Simulation summary

[DFT (PBEsol)] PbHfSr2O6 (Fm-3m) (remark: without LO-TO splitting): maximum zone-center phonon frequency (no LO-TO splitting) = 812 cm^-1
[PBEsol+SOC] Ni (Fm-3m): magnetic moment per atom = 0.62 Bohr magnetons per atom [measured: saturation moment per atom = 0.616 μB (fcc, ground state, T = 0)]
[PET-OMat-S (machine-learned potential)] SiGe2N4 (I-42d), -0.5% biaxial strain in the (001) plane: average volume per atom = 10.9 Å³/atom
[PET-OMat-S (machine-learned potential)] SnZnAg2La2 (Pc): Hill-averaged shear modulus G_H = 18.28 GPa, Young's modulus (Voigt–Reuss–Hill average) = 49.33 GPa
[PBEsol+D3(BJ)] Sb2AlAs3 (I-4m2): D(E) averaged from about 0.2 eV below to about 0.2 eV above E_F = 0.338 states/eV per atom
[DFT (PBEsol)] Fe2BiTiO6 (R3), (0001) biaxial strain, ε = +4.5%: (0001) out-of-plane strain = -5.582 %
[AM05] RuSrO3 (I4/mcm): magnetic moment per atom = 0.26 Bohr magnetons per atom [measured: RuSrO3 (GdFeO3-type orthorhombic perovskite, Pnma): saturation moment per atom = 0.32 μB (approximate)]
[RPBE] Sn2Cu5Ag (Pm): D(E) averaged from about 0.2 eV below to about 0.2 eV above E_F = 0.258 states/eV per atom
[DFT (PBEsol)] ordered W0.5Mo0.5S2, nanosheet, in-plane uniaxial ε = +1%, ⊥ shortest lattice translation: lattice parameter along the a axis = 3.137 Å, lattice constant b = 5.500 Å, mean nearest-neighbour (NN) spacing = 2.396 Å, thickness t measured between outermost atomic centres = 3.118 Å, shortest W–neighbor distance in the first coordination shell = 2.397 Å, first-shell W bond distance (max.) = 2.399 Å
[SCAN] MoHfCN (R3m), using the TiMoCN cell parameters: D(E) averaged from about 0.2 eV below to about 0.2 eV above E_F = 0.313 states/eV per atom, ⟨v_F⟩ = 6.334 10⁵ m/s
[rVV10] ZnPbO2 (P2_1/m): harmonic average of the effective mass of holes over crystal directions = 0.883 m₀
[vdW-DF] ordered LiTa0.5Nb0.5O3 (R-3): average volume per atom = 11.2 Å³/atom
[DFT (LDA)] MnRuCo2Sn2 (P-3m1): calculated E_gap = 0.00 eV
[DFT (PBE)] zinc-blende Si0.5Ge0.5: K_0 = 74 GPa
[SevenNet-l3i5 (machine-learned potential)] ordered Hg0.5Zn0.5S0.75Se0.25 (P3m1): Hill-averaged shear modulus G_H = 16.61 GPa, Young's modulus (Voigt–Reuss–Hill average) = 45.05 GPa, elastic stiffness c11 = 69.70 GPa, elastic stiffness c12 = 41.92 GPa, elastic stiffness c13 = 37.22 GPa, elastic stiffness c33 = 103.7 GPa
[DFT (PBEsol)] TiN (Fm-3m), using the HfN cell parameters: D(E) averaged from about 0.2 eV below to about 0.2 eV above E_F = 0.541 states/eV per atom, ⟨v_F⟩ = 5.833 10⁵ m/s, Hill-averaged shear modulus G_H = 103.6 GPa, Young's modulus (Voigt–Reuss–Hill average) = 237.1 GPa, elastic stiffness c11 = 204.3 GPa, elastic stiffness c12 = 64.48 GPa [measured: unstrained TiN (Fm-3m): shear modulus = 173 GPa (Brillouin scattering), Young's modulus = 343 GPa; unstrained TiN (cubic, Fm-3m): C11 = 625 GPa, C12 = 165 GPa]
[DFT (LDA)] Mn2Ca3O7 (Cmcm), (001) biaxial strain, ε = -3.6%: magnetic moment per atom = 0.50 Bohr magnetons per atom
[BLYP] ordered Sn0.25Ge0.25Si0.5O2 (Imm2), under biaxial strain of +2% in the (010) plane, other dimensions fixed: conduction-band effective mass = 0.28 m₀
[TPSS] VTaTe4 (P2/m): magnetic moment per atom = 0.25 Bohr magnetons per atom
[DFT (PBEsol)] V4CN3 (Pm-3m), external pressure of 7.5 GPa: lattice parameter along the a axis = 4.054 Å, theoretical density = 6.424 g/cc, mean nearest-neighbour (NN) spacing = 2.027 Å, mean distance d_avg of the 6 nearest atoms from the V site = 2.027 Å
[DFT (PBE)] CuO (P42/mmc), at 4 GPa: lattice parameter along the a axis = 2.920 Å, c-axis length = 5.170 Å, theoretical density = 5.992 g/cc, mean nearest-neighbour (NN) spacing = 1.950 Å, shortest O–neighbor distance in the first coordination shell = 1.950 Å, first-shell O bond distance (max.) = 1.950 Å [measured: CuO (tenorite, C2/c) at ambient pressure: density = 6.4 g/cm³]
[PET-OMAD-S (machine-learned potential)] CdPbSTe (Pmm2): lowest optical phonon frequency at Γ (imaginary shown as negative) = -98.55 cm^-1
[PET-OMat-S (machine-learned potential)] Na2O (Pn-3m), on the lattice of Ag2O (remark: without LO-TO splitting): maximum zone-center phonon frequency (no LO-TO splitting) = 546 cm^-1
[DFT (PBEsol)] VNb4ZrN6 (P3m1): lattice parameter along the a axis = 3.088 Å, c-axis length = 15.04 Å, theoretical density = 7.989 g/cc, mean nearest-neighbour (NN) spacing = 2.164 Å, shortest Nb–neighbor distance in the first coordination shell = 2.181 Å, first-shell Nb bond distance (max.) = 2.200 Å